Simulation summary

crystal & case & theory & remark & peak energy shift ΔE$_{peak}$ vs. the clean surface (proposed path, gas-referenced energies) [eV] \\
\hline
reaction Mo((CH3)3CN)2(N(CH3)2)2* → Mo((CH3)3CN)2(N(CH3)2)* + N(CH3)2* on Si-terminated tetragonal MoSi2(112) precovered with 3.6 I per nm² & A = 1.65 nm² & RPBE//rev-vdW-DF2 & the clean surface was searched harder than the layer; no saddle was found on the path; it binds differently on the clean surface & 2.20 \\